Simulation summary

Calculations on BiTi2O6 in P-31m with DFT-r2SCAN yield a bulk modulus K of 162 GPa.
Calculations on interstitial C in CaRu2B2 in I4/mmm with DFT-PBEsol yield a change in total magnetic moment of the cell on adding one C atom of 0.00 μB.
Calculations on IrGe32Si31(110) in P-43m with DFT-r2SCAN yield a specific surface energy of 1.34 J/m².
With DFT-r2SCAN, we obtain for Cd15ReO8Te8 in C2 a V/N of 23.8 Å³ per atom.
Calculations on Mg3MoO6(11-20) in R3 with DFT-r2SCAN yield an electron affinity χ from a semilocal functional of 4.90 eV and a VBM depth below vacuum (semi-local functional) of 7.71 eV.
With r2SCAN+U, we obtain for Zn4Cr3P8O28Te in P1 (remark: the magnetic order is undecided) a total magnetic moment per atom of 0.09 μB per atom.
With DFT-r2SCAN, we obtain for Sc2IrO6(10-11) in P321 (remark: may be polar) a specific surface energy of 1.44 J/m².
With DFT-HSE06, we obtain for KZnScTe3 in Cmcm a calculated band-gap energy of 1.77 eV.